Computed values

Calculations on NaCd2GaSe2S2 (No. 42) with WC yield a calculated electronic band gap of 1.25 eV.